Calculated properties

- Al diffusion along the coincidence interface of Ru(0001) with Ta-terminated WC-type TaN(0001), near-coincidence 16:13 cell, rotated through 13.9°, TaN layer under 2.2% and 2.2% in-plane strain: r²SCAN (remark: this method missed its lab check; an idealized interface) energy of the substitutional Al above the most stable state of Al there 0.00 eV, energy of the pair of substitutional Al and a vacancy on Ru sites above the most stable state of Al there 1.31 eV